Computed values

With transition-state theory on ωB97M-V//r²SCAN+rVV10, we obtain for the ligand transfer O* + SO2Cl2 → O-SO2Cl* + Cl*, which hands Cl to a top Hf atom (originally bonded to 5 O) on bare a-HfO2 slab (1.19 nm² cell) (remark: not checked against measurements; one patch of a glass that a learned potential made; this method's largest rise lies between other states) a log10 of the unimolecular rate constant in s⁻¹ at 150 °C, adsorbed state to transition state of 6.0, a log10 of the unimolecular rate constant in s⁻¹ at 250 °C, adsorbed state to transition state of 7.2 and a log10 of the unimolecular rate constant in s⁻¹ at 350 °C, adsorbed state to transition state of 7.9.
With LAK on r²SCAN geometries, we obtain for an O atom (bonded to 3 In and 1 Ga; 3.79 Å from the defect) at interstitial H (charge +1; as a hydroxyl; nearest metals Zn at 2.2 Å, In at 2.6 Å, In at 2.7 Å, In at 2.8 Å and In at 2.9 Å) in amorphous indium gallium zinc oxide with an atomic ratio of In:Ga:Zn = 10:1:1 (remark: such values missed their lab check; a learned potential made the glass; the sign means little, as η is near 1) a NQCC C_Q for ¹⁷O of 0.59 MHz.
With HSE06 on r²SCAN geometries, we obtain for an O atom (bonded to 3 In at 2.06 to 2.10 Å) in amorphous InGaO_x (In/Ga = 3/1) (defect-free, quenched sample 4) (remark: such values missed their lab check; a learned potential made the glass) a NQCC C_Q for ¹⁷O of 4.74 MHz.
With non-spin-polarized r²SCAN+rVV10//rev-vdW-DF2, we obtain for splitting of CNH* into CN* and H* on the TiN(100) facet (remark: the same calculation in rev-vdW-DF2 missed its lab check; these minima needn't be the lowest) a forward reaction barrier relative to the local minimum directly before the TS of -0.004 eV and a reverse barrier from the local minimum just after the transition state of 0.681 eV.
With HSE06 on r²SCAN geometries, we obtain for an O atom (bonded to 3 In and 1 Ga; 3.71 Å from the defect) at interstitial H (charge -1; as a hydroxyl; nearest metals Zn at 2.6 Å, Ga at 2.6 Å, In at 2.8 Å, Ga at 2.9 Å and Zn at 3.3 Å) in amorphous indium gallium zinc oxide with an atomic ratio of In:Ga:Zn = 3:2:1 (remark: such values missed their lab check; a learned potential made the glass; metals trap two of the electrons, and in HSE06 such forms are almost never as stable as charge +1; includes a lasting rearrangement of the glass) a NQCC C_Q for ¹⁷O of -1.65 MHz.
Calculations on the gas-phase dissociative ionization e⁻ + ZnCl2(SMe2) → ZnCl2 + Me2S⁺ + 2 e⁻ with PBE0-D3(BJ)//ωB97X-D3(BJ) (remark: not checked against measurements) yield a reaction threshold energy from thermochemistry at 0 K of 9.25 eV.
Calculations on H_i in a-In-Ga-Zn-O (In:Ga:Zn = 4:2:3) (168-atom sample no. 4, Fermi level at the conduction band minimum, against ½H2) with HSE06 (relaxed in HSE06) (remark: a learned potential made the glass; not checked against measurements) yield a site-minimum formation energy, charge +1 of -1.45 eV and a minimum E_form over sites (q = -1, non-hydride structures omitted at q = -1) of 0.58 eV.
Calculations on the elementary step NH3* + O* ⟶ NH2* + OH* on O-precovered Ru(0001) at 7.9 O per nm² (1.02 nm² cell) with harmonic transition-state theory on rev-vdW-DF2 (remark: this method missed its lab check on clean surfaces' barriers; no saddle was found on the path) yield a lg(k_rev/s⁻¹) at 300 °C, site-normalised, unit coverages of 10.5.
Calculations on a Mg atom occupying a Si lattice site in beta-silicon nitride (net spin 2 μB at charge 0 and 1 μB at charge -1) with DD-r²SCAN (remark: from an extrapolated curve; such barriers missed their lab check, and real ones can be far lower) yield a classical hole capture barrier at charge -1 from the configuration coordinate diagram of 0.06 eV and an activation barrier for capture of a hole at charge -1, Marcus model of 0.02 eV.
Calculations on CH3N(C)CH2CCH2(ads) → CH3N(C)CH2CCH(ads) + H(ads) on the Ni(111) surface with rev-vdW-DF2 yield a breaking C-H bond distance at the TS of 1.24 Å, an imaginary frequency of the transition state (magnitude, rigid slab) of 219 cm-1, a q_ads(TS), net Bader charge of -0.72 e and a ΔE_ZPE‡ for the forward reaction of -0.07 eV.
Calculations on a neutral As atom interacting with a neutral Se atom in vacuum (lowest electronic state found, spin-unrestricted) with scalar-relativistic r²SCAN yield a net number of unpaired electrons at 0.6 Å of 3, a net number of unpaired electrons at 0.7 Å of 1, a net number of unpaired electrons at 0.8 Å of 1, a net number of unpaired electrons at 0.9 Å of 1, a net number of unpaired electrons at 1 Å of 1 and a net number of unpaired electrons at 1.1 Å of 1.
With RPBE//rev-vdW-DF2, we obtain for *Mo(N(CH3)2)2 → *Mo(N(CH3)2) + *N(CH3)2 over Mo(111) a transition-state energy relative to the adsorbed reactant of 0.41 eV.
With DD-r²SCAN, we obtain for Cu at a substitutional site in diamond (carbon) (net spin 2 μB at charge +1 and 3 μB at charge 0) (remark: the spin is unsure; from an extrapolated curve; such barriers missed their lab check, and real ones can be far lower) a classical hole capture barrier at charge 0 from the configuration coordinate diagram of 0.87 eV.
Calculations on the polar Pca2₁ phase of ZrO2 with 12.5 cat.% Ga and F on 6.25% of anion sites (stress-free, one quasi-random Zr28Ga4O60F4 cell, uniform polarization reversal with oxygen crossing the cation planes, through Pbcm) with DFT (LDA) (remark: not checked against measurements) yield a ferroelectric switching energy barrier of 126.6 meV per formula unit, an E_reversed − E_initial (dopants fixed in place) of 14.7 meV per formula unit and a half the switched polarization along c of 74.5 μC/cm².
Calculations on the reaction Mo(HI)(NH)I3* → Mo(NH)I3* + HI* on Mo/N-terminated β-Mo2N(001) with rev-vdW-DF2 (remark: this method puts whole depositions too far uphill; the program warned about an electronic state) yield a reaction energy with each species adsorbed separately of -0.46 eV.
With ωB97M-V without VV10//ωB97X-D3(BJ), we obtain for gaseous Y(OMe) (name: methoxoyttrium) (remark: not checked against measurements) a static electronic polarizability (αxx + αyy + αzz)/3 of 22.1 Å^3.
Calculations on a complex of H at an interstitial site and the O vacancy in disilicon dinitride oxide (Si2N2O) in #36 (in its lowest form at each charge) with DD-r²SCAN (remark: the supercell may bias an open shell's anisotropy; not checked against measurements) yield a lowest principal value of the force dipole tensor at defect charge q = -2, Fermi level at the top of the valence band (positive when it dilates the crystal) of -6.0 eV, an intermediate principal value of the elastic dipole tensor (positive = expansive) for charge state -2, Fermi level at the VBM of 3.1 eV and a largest elastic dipole eigenvalue at charge -2, Fermi energy at the valence-band maximum (positive if the lattice expands) of 6.5 eV.
With DFT-PBEsol, we obtain for the band of the antisymmetric B-Cl stretch of Cl bonded to B (one mode per cell) at the reacting site after the step BCl3(g) → BCl2* + Cl* (at the two atoms of one dimer (bare Si and bare Si)) on otherwise H-terminated Si(001)-2×1 (2.4 nm² cell) (remark: the product may have lower forms) a d_avg of the bonds involved in the stretching mode of 1.745 Å.
With rev-vdW-DF2, we obtain for the elementary step CNH* → NH* + C* on IrAl(110) with mixed Al/Ir termination (remark: this method missed its lab check) a transition-state energy relative to the adsorbed reactant of 1.98 eV.
Calculations on the removal of one hydrogen atom from an isolated SnH3F molecule to leave SnH2F with B2GP-PLYP-D3(BJ)//ωB97X-D3(BJ) (remark: not checked against measurements) yield a bond dissociation energy (BDE) at 0 K of 3.11 eV.
With r²SCAN on HSE06 geometries, we obtain for a complex of F at an interstitial site and a monovacancy in germanium-I (at the measured lattice, charge -2, spin 1/2, about C1 symmetry, nucleus: Ge with 4 Ge at 2.46 to 2.54 Å, 5.61 Å from the atom with the most spin) (remark: probably depends on the cell's size; sensitive to the k-mesh; the isotropic part lacks core polarization) a ⁷³Ge Fermi contact hyperfine interaction of -31.9 MHz and a uniaxial part (A∥ − A_iso)/2 of the Ge-73 hyperfine tensor of -2.98 MHz.
With DFT-r2SCAN, we obtain for a Zn atom (neighbours O at 1.90, 1.97 and 2.03 Å; H at 1.78 Å; nearest metal Zn at 3.01 Å; 1.78 Å from the defect) at an O vacancy holding two H (charge +2; as one H on metal and a hydroxyl; the missing O was bonded to 3 In and 1 Zn; nearest metals In at 1.8 Å, Zn at 2.0 Å, In at 2.4 Å, In at 2.6 Å and Ga at 3.5 Å) in a-InGaZnO4 (remark: not checked against measurements; a learned potential made the glass; includes a lasting rearrangement of the glass; without the cell's charged background, about 0.2 eV higher per unit of positive charge; with the core hole its sign may differ) a Zn 1s BE shift (initial state only) vs. mean Zn BE of the defect-free film of 1.47 eV and a Zn 1s binding energy shift in the initial-state approximation, relative to the same atom without the defect of 1.01 eV.
With DFT-r2SCAN, we obtain for the nitrogen dangling bond (two silicon neighbors) with added hydrogen close to the interface between Si3N4 and (001) silicon (4.4 Å into the amorphous Si3N4 from interface 1) (remark: one site in one model; a lower structure may be missing; not checked against measurements) a ΔE_rxn for passivation (ref. molecular H2, EF at Si midgap, neg. = exothermic) of -1.50 eV.
With HSE06 ΔSCF on r²SCAN+rVV10 geometries, we obtain for a C atom (in a molecule with no bond to the surface; bonded to 2 H and 2 C; one of 2 alike) of intact adsorbed BuPO3H2 on amorphous SiO2 with 4.1 Si-CH3 per nm² (coverage 0.69 per nm²) (remark: not checked against measurements; one small patch, and a learned potential made the glass) a core-level C 1s binding-energy shift (relative to C bonded to 2 H and 2 C in gaseous BuPO3H2, 1.52 and 1.52 Å from its heavy neighbours) of -0.89 eV.